Calculated properties

With rev-vdW-DF2, we obtain for CCHCHCHC* dissociation into CHCHCHC* and C* on Ir(111) with 3.9 preadsorbed N atoms per nm² (supercell area of 1.03 nm²) (remark: not checked against measurements) a reaction energy (each species adsorbed separately) of 1.22 eV.
With r²SCAN+rVV10//rev-vdW-DF2, we obtain for N$_2$H$_4$(ads) → 2 NH$_2$(ads) on Rh(111) with 11.9 preadsorbed F atoms per nm² (supercell area of 1.01 nm²) (remark: not checked against measurements; the layer rearranges into a higher form than its reference, and a lower one may exist; the slab's lower magnetic state isn't used) a reaction energy (each species adsorbed separately) of 0.44 eV.